Calculated properties

- triclinic CoAm₂O₄ [#2]: r2SCAN+U electron occupation of the 3d subshell per cobalt atom 7.2, occupied Co 3d band center relative to the Fermi level -3.68 eV, electron occupation of the 6d subshell per americium atom 1.2, occupied Am 6d band center relative to the Fermi level -4.51 eV, electron occupation of the 5f subshell per americium atom 6.3, occupied Am 5f band center relative to the Fermi level -0.94 eV
- orthorhombic Y₁₁Co₄In₉ [#65]: r²SCAN electron occupation of the 4d subshell per yttrium atom 2.1, occupied Y 4d band center relative to the Fermi level -1.99 eV, electron occupation of the 3d subshell per cobalt atom 7.8, occupied Co 3d band center relative to the Fermi level -2.26 eV, electron occupation of the 5s subshell per indium atom 1.1, occupied In 5s band center relative to the Fermi level -5.93 eV
- orthorhombic Ti₁₂NbSn₃ [#47]: r²SCAN electron occupation of the 3d subshell per titanium atom 2.9, occupied Ti 3d band center relative to the Fermi level -1.19 eV, electron occupation of the 4d subshell per niobium atom 4.5, occupied Nb 4d band center relative to the Fermi level -1.43 eV, electron occupation of the 5s subshell per tin atom 1.4, occupied Sn 5s band center relative to the Fermi level -8.27 eV
- La2Pt3CuP4 [P-4m2]: r²SCAN electron occupation of the 3d subshell per copper atom 9.7, occupied Cu 3d band center relative to the Fermi level -3.39 eV, electron occupation of the 3p subshell per phosphorus atom 3.6, occupied P 3p band center relative to the Fermi level -4.63 eV
- monoclinic Zr₂RhGe₂ [#12]: r²SCAN electron occupation of the 4p subshell per germanium atom 2.9, occupied Ge 4p band center relative to the Fermi level -3.59 eV
- Sr2Pt3ZnSi4 [P-4m2]: r²SCAN electron occupation of the 5d subshell per platinum atom 9.1, occupied Pt 5d band center relative to the Fermi level -4.11 eV, electron occupation of the 3d subshell per zinc atom 9.9, occupied Zn 3d band center relative to the Fermi level -7.60 eV, electron occupation of the 3p subshell per silicon atom 3.2, occupied Si 3p band center relative to the Fermi level -3.44 eV
- tetragonal TiNi₉Sn₂ [#123]: r²SCAN electron occupation of the 3d subshell per titanium atom 2.9, occupied Ti 3d band center relative to the Fermi level -2.64 eV, electron occupation of the 3d subshell per nickel atom 8.9, occupied Ni 3d band center relative to the Fermi level -1.86 eV, electron occupation of the 5s subshell per tin atom 1.5, occupied Sn 5s band center relative to the Fermi level -8.60 eV
- hexagonal BaPd₆Sn₄ [#187]: r²SCAN electron occupation of the 5p subshell per tin atom 2.7, occupied Sn 5p band center relative to the Fermi level -3.35 eV
- monoclinic FrCOF₃ [#14]: r²SCAN electron occupation of the 2p subshell per carbon atom 1.3, DOS-weighted average of E − E_VBM over occupied C 2p states -6.64 eV, electron occupation of the 2p subshell per oxygen atom 4.8, DOS-weighted average of E − E_VBM over occupied O 2p states -1.41 eV, electron occupation of the 2p subshell per fluorine atom 5.4, DOS-weighted average of E − E_VBM over occupied F 2p states -3.83 eV
- trigonal KMnRhCl₆ [#149]: r2SCAN+U+rVV10 electron occupation of the 3p subshell per potassium atom 6.0, DOS-weighted average of E − E_VBM over occupied K 3p states -12.26 eV, electron occupation of the 3d subshell per manganese atom 5.2, DOS-weighted average of E − E_VBM over occupied Mn 3d states -2.76 eV, electron occupation of the 4d subshell per rhodium atom 7.6, DOS-weighted average of E − E_VBM over occupied Rh 4d states -2.12 eV
- tetragonal KAu₂O₄ [#88]: r²SCAN electron occupation of the 3p subshell per potassium atom 6.0, occupied K 3p band center relative to the Fermi level -11.54 eV, electron occupation of the 5d subshell per gold atom 8.6, occupied Au 5d band center relative to the Fermi level -4.40 eV, electron occupation of the 2p subshell per oxygen atom 4.9, occupied O 2p band center relative to the Fermi level -3.03 eV
- monoclinic Sc₃AsTe [#11]: r²SCAN electron occupation of the 5s subshell per tellurium atom 1.7, occupied Te 5s band center relative to the Fermi level -12.73 eV, electron occupation of the 5p subshell per tellurium atom 4.6, occupied Te 5p band center relative to the Fermi level -4.44 eV
- orthorhombic AmTaN₃ [#62]: r²SCAN electron occupation of the 2p subshell per nitrogen atom 4.0, occupied N 2p band center relative to the Fermi level -2.90 eV
- C11H11ClN5O7Re [P-1]: r2SCAN+rVV10 electron occupation of the 2p subshell per nitrogen atom 3.4, DOS-weighted average of E − E_VBM over occupied N 2p states -5.49 eV, electron occupation of the 1s subshell per hydrogen atom 0.6, DOS-weighted average of E − E_VBM over occupied H 1s states -6.70 eV, electron occupation of the 3p subshell per chlorine atom 1.4, DOS-weighted average of E − E_VBM over occupied Cl 3p states -8.25 eV
- Cs2MoC2O4S5 [Pna21]: r²SCAN electron occupation of the 5p subshell per cesium atom 6.0, DOS-weighted average of E − E_VBM over occupied Cs 5p states -7.85 eV, electron occupation of the 4d subshell per molybdenum atom 4.2, DOS-weighted average of E − E_VBM over occupied Mo 4d states -4.43 eV, electron occupation of the 2p subshell per carbon atom 1.9, DOS-weighted average of E − E_VBM over occupied C 2p states -7.22 eV
- Tl3Cd2VF9 [P-3m1]: r2SCAN+U electron occupation of the 6s subshell per thallium atom 1.9, DOS-weighted average of E − E_VBM over occupied Tl 6s states -5.62 eV, electron occupation of the 6p subshell per thallium atom 0.4, DOS-weighted average of E − E_VBM over occupied Tl 6p states -6.31 eV, electron occupation of the 4d subshell per cadmium atom 9.9, DOS-weighted average of E − E_VBM over occupied Cd 4d states -9.01 eV
- tetragonal La₂Au₄ZnGe₃ [#115]: r²SCAN electron occupation of the 5d subshell per lanthanum atom 2.2, occupied La 5d band center relative to the Fermi level -2.60 eV, electron occupation of the 4f subshell per lanthanum atom 0.2, occupied La 4f band center relative to the Fermi level -1.94 eV, electron occupation of the 5d subshell per gold atom 9.6, occupied Au 5d band center relative to the Fermi level -5.25 eV
- hexagonal Mo₂Co₃Ga [#194]: r²SCAN electron occupation of the 4p subshell per gallium atom 2.7, occupied Ga 4p band center relative to the Fermi level -3.97 eV
- monoclinic Hf₂CoSb [#11]: r²SCAN electron occupation of the 5d subshell per hafnium atom 3.1, occupied Hf 5d band center relative to the Fermi level -2.27 eV, electron occupation of the 3d subshell per cobalt atom 7.8, occupied Co 3d band center relative to the Fermi level -2.11 eV, electron occupation of the 5s subshell per antimony atom 1.5, occupied Sb 5s band center relative to the Fermi level -10.49 eV
- Sc2NbGa3 [Cmmm]: r²SCAN electron occupation of the 4p subshell per gallium atom 2.3, occupied Ga 4p band center relative to the Fermi level -2.92 eV
- MgPaSbO6 [P-31c]: r²SCAN electron occupation of the 5p subshell per antimony atom 1.0, DOS-weighted average of E − E_VBM over occupied Sb 5p states -4.38 eV, electron occupation of the 2p subshell per oxygen atom 4.9, DOS-weighted average of E − E_VBM over occupied O 2p states -2.06 eV
- orthorhombic Pt₂GaGe [#59]: r²SCAN electron occupation of the 5d subshell per platinum atom 8.9, occupied Pt 5d band center relative to the Fermi level -4.01 eV, electron occupation of the 4s subshell per gallium atom 1.3, occupied Ga 4s band center relative to the Fermi level -6.83 eV, electron occupation of the 4p subshell per gallium atom 2.0, occupied Ga 4p band center relative to the Fermi level -4.03 eV
- tetragonal Co₂Pt₃ [#139]: r²SCAN electron occupation of the 3d subshell per cobalt atom 7.6, occupied Co 3d band center relative to the Fermi level -2.83 eV, electron occupation of the 5d subshell per platinum atom 9.0, occupied Pt 5d band center relative to the Fermi level -3.63 eV
- monoclinic Ba₂MgAl₂Sb₄ [#12]: r2SCAN+rVV10 electron occupation of the 5p subshell per barium atom 6.0, DOS-weighted average of E − E_VBM over occupied Ba 5p states -14.29 eV, electron occupation of the 3p subshell per aluminum atom 2.0, electron occupation of the 5s subshell per antimony atom 1.6, DOS-weighted average of E − E_VBM over occupied Sb 5s states -9.28 eV, electron occupation of the 5p subshell per antimony atom 4.3
- monoclinic Nb₂Ru₂SbAs [#6]: r²SCAN electron occupation of the 5p subshell per antimony atom 3.4, DOS-weighted average of E − E_VBM over occupied Sb 5p states -3.71 eV, electron occupation of the 4s subshell per arsenic atom 1.5, DOS-weighted average of E − E_VBM over occupied As 4s states -11.62 eV, electron occupation of the 4p subshell per arsenic atom 3.6, DOS-weighted average of E − E_VBM over occupied As 4p states -3.85 eV
- tetragonal VMo₂B₂ [#127]: r²SCAN electron occupation of the 3d subshell per vanadium atom 3.8, occupied V 3d band center relative to the Fermi level -2.49 eV, electron occupation of the 4d subshell per molybdenum atom 5.2, occupied Mo 4d band center relative to the Fermi level -3.65 eV, electron occupation of the 2p subshell per boron atom 2.5, occupied B 2p band center relative to the Fermi level -4.62 eV
- triclinic C₁₀H₉ClN₂O [#2]: r2SCAN+rVV10 electron occupation of the 2p subshell per nitrogen atom 3.3, DOS-weighted average of E − E_VBM over occupied N 2p states -6.29 eV, electron occupation of the 3p subshell per chlorine atom 5.1, DOS-weighted average of E − E_VBM over occupied Cl 3p states -3.60 eV
- Mg5In6Bi [Immm]: r²SCAN electron occupation of the 5s subshell per indium atom 1.4, occupied In 5s band center relative to the Fermi level -5.22 eV, electron occupation of the 5p subshell per indium atom 2.5, occupied In 5p band center relative to the Fermi level -3.09 eV, electron occupation of the 6s subshell per bismuth atom 1.9, occupied Bi 6s band center relative to the Fermi level -10.85 eV
- monoclinic Rb₄NaPu₃O₈ [#12]: r2SCAN+U electron occupation of the 2p subshell per oxygen atom 4.9, DOS-weighted average of E − E_VBM over occupied O 2p states -3.76 eV
- Mg2Sc3VS8 [R-3m]: r²SCAN electron occupation of the 3d subshell per scandium atom 1.6, electron occupation of the 3d subshell per vanadium atom 3.5, DOS-weighted average of E − E_VBM over occupied V 3d states -1.62 eV, electron occupation of the 3p subshell per sulfur atom 5.0, DOS-weighted average of E − E_VBM over occupied S 3p states -2.55 eV
- monoclinic La₂IrGa₃ [#8]: r²SCAN electron occupation of the 4s subshell per gallium atom 1.1, occupied Ga 4s band center relative to the Fermi level -6.36 eV, electron occupation of the 4p subshell per gallium atom 2.0, occupied Ga 4p band center relative to the Fermi level -2.63 eV
- tetragonal La₅Co₂Zn [#140]: r²SCAN electron occupation of the 3d subshell per zinc atom 9.9, occupied Zn 3d band center relative to the Fermi level -7.08 eV